| compound | space group | case | functional | remark | result |
|---|---|---|---|---|---|
| ZrK2PoO6 | P4/mmm | P4/mmm order with 67% unlike pairs | DFT (r2SCAN) | - | density of electronic states g(E) within roughly 0.4 eV on either side of the Fermi level 0.300 states/eV per atom; energy relative to the ordered Fm-3m structure 40.80 meV atom⁻¹ |
| In2ScSiTe2 | C2/c | at 1 GPa | DFT (r2SCAN) | - | V/N 26.2 Å³ per atom |
| Ga3RhIr2Zr3 | P-62m | - | PET-MAD-S 1.6 (machine-learned potential) | doubtful: it relaxed to a cell whose proportions differ from the given one's by over 8% | formation energy -0.95 eV per atom |
| Cu6Ge | R-3m | at 6 GPa | GFN1-xTB (tight binding) | - | V/N 13.5 Å³ per atom |
| Sn2GePb | P-6m2 | +1.6% biaxial strain in the (10-10) plane | DFT (PBEsol) | - | calculated electronic band gap 0.00 eV |
| ordered Ge0.9Sn0.1 | I-4 | +1.6% biaxial strain in the (001) plane | PET-MAD-S 1.6 (machine-learned potential) | - | elastic strain energy 3.379 meV atom⁻¹; average in-plane stress (tensile positive) 1.398 GPa |
| ordered Rb1.5KLi0.5Sb | R-3m | - | DFT (PBEsol) | - | bulk modulus 13 GPa |
| KScBi2O6 | R3 | - | DFT (r2SCAN) | - | formation energy -1.90 eV per atom |
| Zr2TiPtS8 | P2/m | +2.4% uniaxial strain along [010] | HSE06+D3 | - | longest Ti bond length in the first coordination shell 2.467 Å; strain averaged over the two transverse directions -0.474 % |
| Sn2CoCa | P4/nmm | at 6 GPa | hybrid DFT (HSE06) | - | density of electronic states g(E) within roughly 0.2 eV on either side of the Fermi level 0.423 states/eV per atom |
| ordered Sn0.75Ge0.25O2 | Pmmm | +1% biaxial strain in the (010) plane, other dimensions held | HSE06@PBE | - | calculated lowest direct band-gap energy E_dir 2.366 eV |
| molysite (ferric chloride) | R-3 | - | DFT (LDA) | not the ground state | net magnetic moment μ 1.24 μB/atom |